Simulation summary

With scalar-relativistic r2SCAN, we obtain for a free pair of neutral nitrogen and manganese atoms (lowest electronic state found, spin-unrestricted) a difference between the numbers of majority- and minority-spin electrons at 0.9 Å of 2, a difference between the numbers of majority- and minority-spin electrons at 1 Å of 2, a difference between the numbers of majority- and minority-spin electrons at 1.1 Å of 2, a difference between the numbers of majority- and minority-spin electrons at 1.2 Å of 2, a difference between the numbers of majority- and minority-spin electrons at 1.3 Å of 2 and a difference between the numbers of majority- and minority-spin electrons at 1.4 Å of 4.
Calculations on a free pair of neutral neon and osmium atoms (lowest electronic state found, spin-unrestricted) with scalar-relativistic r2SCAN yield a difference between the numbers of majority- and minority-spin electrons at 0.6 Å of 2, a difference between the numbers of majority- and minority-spin electrons at 0.7 Å of 2, a difference between the numbers of majority- and minority-spin electrons at 0.8 Å of 2, a difference between the numbers of majority- and minority-spin electrons at 0.9 Å of 2, a difference between the numbers of majority- and minority-spin electrons at 1 Å of 2 and a difference between the numbers of majority- and minority-spin electrons at 1.1 Å of 2.
With scalar-relativistic Hartree-Fock, we obtain for a free pair of neutral magnesium and titanium atoms (lowest electronic state found, spin-unrestricted) (remark: unlike r2SCAN's) a difference between the numbers of majority- and minority-spin electrons at 0.15 Å of 4, a difference between the numbers of majority- and minority-spin electrons at 0.8 Å of 2, a difference between the numbers of majority- and minority-spin electrons at 2 Å of 2, a difference between the numbers of majority- and minority-spin electrons at 2.2 Å of 2 and a difference between the numbers of majority- and minority-spin electrons at 2.4 Å of 2.
Calculations on a free pair of neutral boron and nickel atoms (lowest electronic state found, spin-unrestricted) with scalar-relativistic ωB97M-V (remark: unlike r2SCAN's) yield a difference between the numbers of majority- and minority-spin electrons at 0.2 Å of 1, a difference between the numbers of majority- and minority-spin electrons at 0.25 Å of 1, a difference between the numbers of majority- and minority-spin electrons at 0.3 Å of 1, a difference between the numbers of majority- and minority-spin electrons at 0.35 Å of 1 and a difference between the numbers of majority- and minority-spin electrons at 0.4 Å of 1.
Calculations on a free pair of neutral argon and calcium atoms (lowest electronic state found, spin-unrestricted) with scalar-relativistic PBE0 (remark: unlike r2SCAN's) yield a difference between the numbers of majority- and minority-spin electrons at 0.25 Å of 0.00.
Calculations on a free pair of neutral titanium and tellurium atoms (lowest electronic state found, spin-unrestricted) with scalar-relativistic CCSD(T) (remark: unlike r2SCAN's) yield a difference between the numbers of majority- and minority-spin electrons at 1.1 Å of 0.00 and a difference between the numbers of majority- and minority-spin electrons at 1.8 Å of 0.00.
Calculations on a free pair of neutral magnesium and rhenium atoms (lowest electronic state found, spin-unrestricted) with scalar-relativistic PBE0 (remark: unlike r2SCAN's) yield a difference between the numbers of majority- and minority-spin electrons at 2 Å of 5.
With scalar-relativistic r2SCAN, we obtain for an isolated pair of neutral Li and Cs atoms (lowest electronic state found, spin-unrestricted) a difference between the numbers of majority- and minority-spin electrons at 2.4 Å of 0.00, a difference between the numbers of majority- and minority-spin electrons at 2.6 Å of 0.00, a difference between the numbers of majority- and minority-spin electrons at 2.8 Å of 0.00 and a difference between the numbers of majority- and minority-spin electrons at 3 Å of 0.00.